With r2SCAN with HSE06 band edges, we obtain for Ti3Cu on amorphous ZrO2 (remark: a learned potential made the glass; doubtful) a Schottky barrier height for holes of 4.10 eV.
Calculations on P21/c Pt5Se4(001) on R-3c AlF3(10-14) with r2SCAN+rVV10 with HSE06 band edges (remark: this method failed a lab check: a barrier's change between two metals on one substrate) yield a Schottky barrier height for electrons of 4.41 eV and a Schottky barrier height for holes of 6.34 eV.
With r2SCAN+rVV10, we obtain for monolayer GeS on WSi2(110) (remark: the sheet didn't stay whole) an unrelaxed interfacial cleavage energy of 1.55 J/m^2, an interlayer distance of 2.48 Å, a work function Φ of the contact of 4.29 eV and a change in vacuum level upon adsorption of the 2D material of -0.0839 eV.
Calculations on tetragonal HgCdTe2(100) [zincblende (110)] on orthorhombic MoO3(100) with r2SCAN+rVV10 yield an ideal work of separation of 0.198 J/m^2, a minimum distance across the interface d_min of 3.18 Å and an interface dipole of -1.45 eV.
With r2SCAN+rVV10 with HSE06 band edges, we obtain for Ia-3 Gd2O3(110) on Fm-3m Cs2TeCl6(110) (remark: 4f levels left out) a valence band offset ΔEv (positive if lower in Cs2TeCl6) of 0.353 eV and a conduction band offset ΔEc (positive if lower in Cs2TeCl6) of 2.56 eV.
Calculations on P4/mmm TiAl(110) on F-43m TiPtGe(110) with r2SCAN+rVV10 yield a minimum distance across the interface d_min of 2.45 Å and an interface dipole of -0.0965 eV.
Calculations on hexagonal CoSn(0001) on rhombohedral Ba3V2O8(0001) with r2SCAN+rVV10 yield a minimum distance across the interface d_min of 2.42 Å and an interface dipole of 2.49 eV.
Calculations on cubic Ag(111) on cubic MnS(100) with r2SCAN+rVV10 yield a minimum distance across the interface d_min of 2.77 Å and an interface dipole of 0.581 eV.
Calculations on cubic GaAs(110) on cubic SrTe(100) with r2SCAN+rVV10 yield an ideal work of separation of 0.300 J/m^2, a minimum distance across the interface d_min of 2.79 Å and an interface dipole of 0.731 eV.
Calculations on R32 Ni3Se2(10-11) on Im-3m W(100) with r2SCAN+rVV10 yield an ideal work of separation of 3.46 J/m^2, a minimum distance across the interface d_min of 2.35 Å and a contact potential difference Φ(Ni3Se2) − Φ(W) of 0.225 eV.
With r2SCAN+rVV10, we obtain for HfSSe on PtSeS a binding energy per unit area of 14.6 meV/Å^2, an interlayer distance of 3.34 Å and an interface dipole of -0.0481 eV.
With r2SCAN+rVV10, we obtain for P-421c Pd4Se(001) on P63/mmc Ru(10-10), fit 3 an ideal work of separation of 4.14 J/m^2, a minimum distance across the interface d_min of 2.50 Å and a contact potential difference Φ(Pd4Se) − Φ(Ru) of -0.146 eV.